{"compound": "CuHg2AlSe4", "space_group": "I-4", "method": "DFT-r2SCAN", "formation energy per atom [eV/atom]": -0.51}